Calculations on CsLi2Sb (Pmmn) (temperature: 300, carriers: electrons, doping: 19) with AMSET in r2SCAN with spin-orbit coupling yield an AMSET electron drift mobility at T = 300 K of 43 cm2/V·s, a Seebeck coefficient calculated with AMSET at 300 K and an electron concentration of 10¹⁹ cm⁻³ of -163 μV K⁻¹ and a maximum n-type power factor at 300 K (AMSET) of 4.7 μW/(cm K²).